DFT results

| Compound | Theory | Energy referenced to the starting point [eV] |
|---|---|---|
| In2O3: In2O3 with 3 O removed, in charge state +2, structure 119430 | PBEsol | 0.14 |